* Nb1 Ta2, (10-10) film, about 12 Å thick ({211} on the underlying cubic axes): r²SCAN electron work function 3.90 eV
* MnCu2Zn6 in C2/m, (010) surface, 7.6 Å film: vdW-DF-cx (remark: not the ground state) highest spin moment of any atom 3.685 μ_B
* Al4 Ga1 In3 N8 in Cm, no. 8: HSE (remark: doubtful: it includes the strain energy of another functional's geometry) mixing energy relative to AlGaN2 and AlInN2 in the P3m1 structure 10.20 meV per atom
* Na2LiTaS4 in P-42m, neutral Ta-on-Li antisite, 32-atom cell, from the pure elements: r²SCAN E_f 2.57 eV
* Cl6 K1 Mg1 Sb1 in P312, no. 149: SCAN V/N 29.1 Å³ per atom
* Al4 Ni3 Rh1 in P4/mmm, no. 123: HSE DOS near EF (about ±0.2 eV) 0.232 states/eV per atom
* LaZr8 in I4/mmm, (001) surface, 4.5 Å film: r²SCAN (remark: doubtful) DOS near EF (about ±0.2 eV) 1.096 states/eV per atom
* (11-20)-oriented Cd1 Cl6 Sn1 surface in R-3, no. 148, 9.4 Å film: revTPSS EA 6.11 eV
* BeZnS2 in Pna21, Sb substituting for Zn, 1 in 8: DFT-LDA (remark: doubtful) calculated largest energy gap near the Fermi level 0.958 eV
* Ge3 In1 Ir4 Sr2 in P-4m2, no. 115, V_Ir^0 (site 1 of 3), 30-atom cell, from the pure elements: r²SCAN E_f 1.39 eV
* (100)-oriented B19 MoRh surface, 13.1 Å film: HSE (remark: doubtful: it includes the strain energy of another functional's geometry) surface formation energy 2.49 J/m^2
* (100)-oriented Nb4 Pt1 surface in C2/m, no. 12, 19.9 Å film: r²SCAN surface formation energy 3.22 J/m^2